DFT results

Formula & Symmetry & System & Theory & Remark & Result \\
\hline
interstitial oxygen in amorphous indium gallium zinc oxide (In:Ga:Zn = 2:1:1) & - & at a site where it relaxes in charge state 0 to a peroxide ion, with O–In bonds of 2.25, 2.27 and 2.28 Å on one O and 2.15 and 2.59 Å on the other & DFT-HSE06 & a learned potential made the glass; not checked against measurements, and a related check on crystals missed; a single hole may be bound too weakly; one site in one model; a lower form of another sort isn't counted & effective correlation energy U -0.49 eV \\
Mo_Ir in IrSi(011) (Si-terminated, site depth 0.8 Å) & - & c > a > b cell setting & RPBE on rescaled rev-vdW-DF2 geometries & the same calculation in rev-vdW-DF2 missed its lab check on pure metals & E_f(Mo_Ir) with respect to solid Mo and Ir 1.56 eV; segregation energy E_seg with respect to the same type of site at a depth of 3.5 Å (negative if this site is favoured) 0.23 eV \\
gaseous ScF3 & - & name: scandium trifluoride & ωB97M-V without VV10//ωB97X-D3(BJ) & - & μ_tot 0.00 D \\
otherwise H-covered Si(110) & - & reaction SiH2Br2(g) → SiH2Br* + Br* (dissociative adsorption) at two bonded surface atoms (bare Si and bare Si), 1.25 nm² cell & HSE06-D3(BJ)//r2SCAN+rVV10 with a ωB97M-V cluster correction & r2SCAN+rVV10 missed its lab check on barriers & forward barrier from the adsorbed state 0.05 eV; transition-state energy relative to the separated reactants -0.57 eV; Ea (reverse) 2.11 eV; overall Ea (max. rise from any state to a later state) 0.05 eV \\
originally bare rutile-type TiO2(110) slab with 5.2 O nm⁻² removed and 2 F added in place of each & - & reaction O(surface) + 2 HF(g) → 2 F(surface) + H2O(g), 1.15 nm² surface cell & HSE06//r2SCAN+rVV10 & not checked against measurements; sensitive to the slab's thickness & average reaction energy from zero to this coverage -1.27 eV; interval-averaged reaction energy (coverage from 3.5/nm² to the current coverage) -0.84 eV \\
a-InGaZnO (In:Ga:Zn = 1:3:2) & - & O atom (bonded to 2 In and 2 Zn; 3.54 Å from the defect) at interstitial H (charge -1; as a hydroxyl; nearest metals Zn at 2.6 Å, In at 2.6 Å, In at 2.7 Å, Ga at 3.0 Å and Ga at 3.1 Å) & LAK on r2SCAN geometries & such values missed their lab check; a learned potential made the glass; metals trap two of the electrons, and in HSE06 such forms are almost never as stable as charge +1 & ¹⁷O quadrupole coupling C_Q (eQV_zz/h) 2.49 MHz \\
bare (110) face of tungsten & - & MoOCl4 adsorbed on a full inhibitor layer of ethanol (bound by EtOH → C2H5O* + ½ H2; 6.7 per nm²), less one molecule per cell,, 1.48 nm² slab cell, gas phase at 10 Pa & transition-state theory on rev-vdW-DF2//r2SCAN+rVV10 & not checked against measurements; the inhibitors move aside, over an unknown barrier; the reference layer relaxed to a lower form; with estimated vibrations & log10 θeq of the intact molecule at 400 °C, neglecting reactions 0.0 \\
the gas-phase oxidative addition MoBr4 + NH3 → MoH(NH2)Br4 & - & - & ωB97X-D3(BJ) & - & Hirshfeld charge of Mo in the first reactant 0.49 e; separation between the N and H atoms of the second reactant's reacting bond 1.01 Å; BO_Mayer(N–H) of the reacting bond in reactant 2 1.00; q_Hirshfeld(N) in reactant 2 -0.33 e \\
Bi adatom on free-standing graphene with a 21.8° tilt grain boundary of pentagon-heptagon pairs & - & - & HSE06+rVV10 on r2SCAN+rVV10 geometries & not checked against measurements; assumes that the spin changes freely & cross-layer diffusion barrier starting at the landing site 10.74 eV \\
β-silicon nitride & P6_3/m, no. 176 & Mn(Si) center & DFT-r2SCAN & - & Mn site-projected magnetic moment inside the PAW augmentation sphere, defect charge -1 3.48 μB; Mn site-projected magnetic moment inside the PAW augmentation sphere, defect charge -2 4.24 μB \\
bare (0001) face of ruthenium & - & bis(acetylacetonato)dicarbonylruthenium adsorbed, 1.57 nm² supercell & optB88-vdW//r2SCAN+rVV10 & not checked against measurements; the adsorbed molecule has a nearly broken bond & molecular adsorption energy (negative if bound) -3.38 eV \\
N–O bond scission in NO* to give N* and O* on Al-terminated γ-TiAl(110) & - & - & RPBE//rev-vdW-DF2 & not checked against measurements & ΔE_rxn (species adsorbed separately) -3.45 eV \\
one excess Na atom in hydrogenated a-SiCN at 21 at.% H & - & Fermi level in the centre of the gap & HSE06 on r2SCAN geometries & not checked against measurements; the glass is a bond-switching model; the cell was lower at charge 0, which isn't counted; the guest binds to a flaw of the glass in some cells & preferred charge state 1 e \\
loss of one H atom from adsorbed CH3CH(CH3)OH to the Ir(111) surface, leaving CH3CH(CH2)OH* and H*, at a fluorine precoverage of 11.6 atoms per nm² & - & surface cell area 1.03 nm² & optB88-vdW//rev-vdW-DF2 & the same calculation in rev-vdW-DF2 missed its lab check on clean surfaces' barriers; any barrier to entering the layer is left out & energy of the activated complex relative to the reactant in the gas phase -1.82 eV \\
α-cristobalite SiO2(101) with 4.9 single silanols per nm² & - & N atom (in a molecule with no bond to the surface; bonded to H, C and N; donating an H bond to O) of intact adsorbed 1,2,4-triazole, coverage 0.61 per nm² & PBEsol ΔSCF on r2SCAN+rVV10 geometries & not checked against measurements & core-level N 1s binding-energy shift (relative to N bonded to H, C and N in gaseous triazole) -0.11 eV \\
cleavage of hydrogen from surface-bound CH3C(C)CH3, with CH3C(C)CH2 and H both staying adsorbed, on Al3Ti(110) terminated by aluminum & - & - & RPBE//rev-vdW-DF2 & - & activation barrier relative to the adsorbed reactant 1.23 eV \\